[r²SCAN] lithium osmium hydride (Li4OsH6) (space group R-3c): rms vibrational amplitude of lithium along a single axis at T = 298 K = 0.159 Å, rms vibrational amplitude of osmium along a single axis at T = 298 K = 0.093 Å, rms vibrational amplitude of hydrogen along a single axis at T = 298 K = 0.177 Å
[r²SCAN+rVV10] CsAgO (space group I4/mmm): rms vibrational amplitude of cesium along a single axis at T = 298 K = 0.145 Å, rms vibrational amplitude of silver along a single axis at T = 298 K = 0.138 Å, rms vibrational amplitude of oxygen along a single axis at T = 298 K = 0.148 Å
[r²SCAN+rVV10] lead sulfide (PbS) (space group P6_3mc): rms vibrational amplitude of lead along a single axis at T = 298 K = 0.126 Å, rms vibrational amplitude of sulfur along a single axis at T = 298 K = 0.126 Å
[r²SCAN+rVV10] barium strontium gold arsenide (BaSrAuAs) (space group F-43m): rms vibrational amplitude of barium along a single axis at T = 298 K = 0.110 Å, rms vibrational amplitude of strontium along a single axis at T = 298 K = 0.117 Å, rms vibrational amplitude of gold along a single axis at T = 298 K = 0.144 Å, rms vibrational amplitude of arsenic along a single axis at T = 298 K = 0.108 Å
[r²SCAN+rVV10] BiIn2S4 (space group P4/nnc): rms vibrational amplitude of bismuth along a single axis at T = 298 K = 0.120 Å, rms vibrational amplitude of indium along a single axis at T = 298 K = 0.133 Å, rms vibrational amplitude of sulfur along a single axis at T = 298 K = 0.126 Å
[r²SCAN] bytízite (Cu3SbSe3): rms vibrational amplitude of copper along a single axis at T = 298 K = 0.160 Å, rms vibrational amplitude of antimony along a single axis at T = 298 K = 0.123 Å, rms vibrational amplitude of selenium along a single axis at T = 298 K = 0.114 Å
[r²SCAN] erbium sulfide (Er2S3) (space group Pnma): rms vibrational amplitude of erbium along a single axis at T = 298 K = 0.078 Å, rms vibrational amplitude of sulfur along a single axis at T = 298 K = 0.080 Å
[r²SCAN+U] YCrGeO5 (space group Pbam): rms vibrational amplitude of yttrium along a single axis at T = 298 K = 0.062 Å, rms vibrational amplitude of chromium along a single axis at T = 298 K = 0.054 Å, rms vibrational amplitude of germanium along a single axis at T = 298 K = 0.054 Å, rms vibrational amplitude of oxygen along a single axis at T = 298 K = 0.074 Å